* silicon vacancy near the interface between SiO<sub>2</sub> and Si<sub>0.5</sub>Ge<sub>0.5</sub>(001) strained to the Si lattice, depth in Si<sub>0.5</sub>Ge<sub>0.5</sub> = 2.2 Å relative to interface 1, first-shell neighbours 2×Ge, 2×Si: HISS (remark: one site in one model; not converged with the cell's size; the same calculation in HSE06 missed its lab check) E(0/-1) − E<sub>V</sub>, with E<sub>V</sub> of Si<sub>0.5</sub>Ge<sub>0.5</sub> 0.46 eV